Calculated properties

* β-Si3N4(0001), surface coverage 6.0 NH2 nm⁻² and 6.0 NH nm⁻², reaction N-SiHCl2* + NH2 → N-SiHCl(NH2)* + Cl (ligand's substitution by a radical; following N-H* + SiHCl3 → N-SiHCl2* + HCl; the grafted Si is bonded to one NH of the surface), lateral cell area of 1.50 nm²: r2SCAN+rVV10 Bader charge of reacting Si (TS) 3.02 e, Bader charge of reacting Cl (TS) -0.79 e, Bader charge of reacting N (TS) -0.84 e
* low-cristobalite SiO2(101) carrying 4.9 single (Q³) SiOH groups per 100 Å², reaction O-SiI3* + H2O → O-SiI2(OH)* + HI (co-reactant's ligand exchange; following O-H* + SiI4 → O-SiI3* + HI; the grafted Si is bonded to one O of the surface), lateral cell size 1.63 nm²: r2SCAN+rVV10 (remark: charges from the smooth valence density) Bader partial charge q of the Si reaction center in the transition state 2.49 e, Bader partial charge q of the I reaction center in the transition state -0.59 e